First-principles data

| Formula | Symmetry | Method | Remark | Result |
|---|---|---|---|---|
| K$_2$CdSnCl$_6$ | R$\bar{3}$, no. 148 | HISS+SOC | - | hole effective mass (harmonic mean over directions) 0.852 m₀; G$_{Hill}$ 9.10 GPa; VRH Young's modulus 24.60 GPa; stiffness matrix element C11 46.78 GPa; stiffness matrix element C12 26.91 GPa; stiffness matrix element C13 20.05 GPa |
| LiLa$_2$CuO$_2$S$_2$ | P$\bar{4}$m2, no. 115 | r²SCAN+D4 | - | hole effective mass (harmonic mean over directions) 0.851 m₀ |
| ordered Mg$_{0.125}$Cd$_{0.875}$S$_{0.125}$Se$_{0.875}$ | P3m1, no. 156 | WC | - | hole effective mass (harmonic mean over directions) 0.273 m₀ |
| MgGa$_2$Te$_4$ | I$\bar{4}$, no. 82 | GGA-PBEsol | - | hole effective mass (harmonic mean over directions) 0.276 m₀; G$_{Hill}$ 15.59 GPa; VRH Young's modulus 39.62 GPa; stiffness matrix element C11 40.97 GPa; stiffness matrix element C12 17.23 GPa |
| CsRbNa2Cd2O4 | Cm | r²SCAN+D3(BJ) | doubtful | hole effective mass (harmonic mean over directions) 2.594 m₀ |
| Au$_2$AsPO$_8$ | C2, no. 5 | DFT-LDA | doubtful | hole effective mass (harmonic mean over directions) 2.716 m₀ |
| KLiMgS2 | I-4m2 | DFT-LDA | - | hole effective mass (harmonic mean over directions) 1.052 m₀ |
| ScGaAlN$_3$ | P3m1, no. 156 | GGA-PBEsol | - | hole effective mass (harmonic mean over directions) 0.669 m₀; G$_{Hill}$ 142.6 GPa; VRH Young's modulus 354.9 GPa; stiffness matrix element C11 469.2 GPa; stiffness matrix element C12 131.7 GPa |